Computed values

[ωB97M-V//ωB97X-D3(BJ)] gaseous Si(NH2)(NMe2)2, name: amidobis(dimethylamido)silicon (remark: not checked against measurements): VIE = 6.16 eV, first adiabatic ionization energy = 4.89 eV, vertical electron affinity (VEA) = 0.12 eV, adiabatic EA = 1.07 eV, vertical detachment energy of the anion = 1.76 eV
[ωB97M-V//ωB97X-D3(BJ)] gaseous CuCp(OH), name: (cyclopentadienyl)(hydroxo)copper (remark: not checked against measurements): VIE = 8.47 eV, first adiabatic ionization energy = 8.24 eV
[CCSD(T)//ωB97X-D3(BJ)] gaseous PO(OMe), name: methoxooxophosphorus (remark: not checked against measurements): VIE = 10.89 eV, first adiabatic ionization energy = 10.51 eV, adiabatic EA = 0.22 eV, vertical detachment energy of the anion = 0.65 eV
[CCSD(T)//ωB97X-D3(BJ)] gaseous Cu(CO), name: carbonylcopper (remark: not checked against measurements): VIE = 6.71 eV, first adiabatic ionization energy = 6.46 eV
[CCSD(T)//ωB97X-D3(BJ)] gaseous CrO2(OH), name: hydroxodioxochromium (remark: not checked against measurements; a large triples correction; spin-contaminated): VIE = 10.05 eV, first adiabatic ionization energy = 9.84 eV
[CCSD(T)//ωB97X-D3(BJ)] gaseous SH(NMe2), name: (dimethylamido)hydridosulfur (remark: not checked against measurements): VIE = 9.18 eV, first adiabatic ionization energy = 7.85 eV, adiabatic electron affinity (anion is a weakly bound complex of fragments) = 0.11 eV, E(neutral) − E(anion) at the optimised anion geometry (weakly bound fragments) = 2.68 eV
[B2GP-PLYP-D3(BJ)//ωB97X-D3(BJ)] gaseous HfI3, name: hafnium triiodide (remark: not checked against measurements): VIE = 7.26 eV, first adiabatic ionization energy = 7.16 eV
[PBE0-D3(BJ)//ωB97X-D3(BJ)] gaseous In(OH)2, name: dihydroxoindium (remark: not checked against measurements): VIE = 8.61 eV, first adiabatic ionization energy = 7.72 eV, vertical electron affinity (VEA) = 1.82 eV, adiabatic EA = 2.28 eV, vertical detachment energy of the anion = 2.60 eV
[CCSD(T)//ωB97X-D3(BJ)] gaseous TaHCl, name: chlorohydridotantalum (remark: not checked against measurements; a ground state's spin is unsure): VIE = 7.74 eV, first adiabatic ionization energy = 7.48 eV, vertical electron affinity (VEA) = 1.30 eV, adiabatic EA = 1.46 eV, vertical detachment energy of the anion = 1.59 eV
[ωB97M-V//ωB97X-D3(BJ)] gaseous ZnEt(NiPr2), name: (diisopropylamido)(ethyl)zinc (remark: not checked against measurements): VIE = 7.24 eV, first adiabatic ionization energy = 7.00 eV
[CCSD(T)//ωB97X-D3(BJ)] gaseous B(SiCl3)Cl2, name: dichloro(trichlorosilyl)borane (remark: not checked against measurements): VIE = 10.83 eV, first adiabatic ionization energy = 9.99 eV, vertical electron affinity (VEA) = 1.01 eV, adiabatic EA = 1.54 eV, vertical detachment energy of the anion = 2.02 eV
[B2GP-PLYP-D3(BJ)//ωB97X-D3(BJ)] gaseous SbOF2, name: difluorooxoantimony (remark: not checked against measurements): VIE = 11.71 eV, vertical electron affinity (VEA) = 3.57 eV, adiabatic EA = 3.96 eV, vertical detachment energy of the anion = 4.35 eV